Within HSE12, the (110) surface of Cs2AgRhF6 (Fm-3m) (9.3 Å film) is found to have a theoretical smallest direct gap of 3.624 eV.
Ni substituting for Ge (Ni_Ge) in WGe₂ (I4/mmm, #139) (10% Ni-doped) was studied in GGA-PBEsol, where its density of states within about 0.4 eV of the Fermi level equals 0.413 states/eV per atom.
Within rev-vdW-DF2, the (010) surface of Lu2ZrO5 (Cmcm) (10.9 Å film) is found to have a theoretical smallest direct gap of 2.880 eV.
The (010) face of MnFe₂Co₈Ni (Cmm2, #35) (film thickness 10.5 Å) was studied in r²SCAN (remark: doubtful: it includes the strain energy of another functional's geometry), where its surface energy equals 2.2 J/m2.
Within PET-MAD-S 1.6 (machine-learned potential), MgInSiN3 (Cc) is found to have a formation energy of -0.9 eV/atom.
The (0001) face of Ti₃Mo₂ (R3̄m, #166) (film thickness 13.7 Å) was studied in r²SCAN+SOC, where its surface energy equals 2.5 J/m2.
Within r²SCAN, the (001) surface of AuAg4 (I4/mmm) (10.3 Å film) is found to have a density of states within about 0.2 eV of the Fermi level of 0.243 states/eV per atom.
Within HSE, Ba₃Sr₃ZrO₈ (C2/m, #12) is found to have a volume of 19 Å³/atom.